Al₃CaGeS₅ (#164) / DFT (r2SCAN) (remark: the crystal is unstable) / energy to release solid elemental sulfur: 1.94 eV per S atom